CuAlSi₂P₄ in No. 121 by r²SCAN+rVV10 -> D_calc 3.06 g/cm^3, energy relative to competing phases 20 meV atom⁻¹, E_coh 4.33 eV per atom
Li₅Cr₂H₁₂ in No. 12 by r²SCAN -> D_calc 1.57 g/cm^3, energy relative to competing phases 30 meV atom⁻¹, E_coh 2.52 eV per atom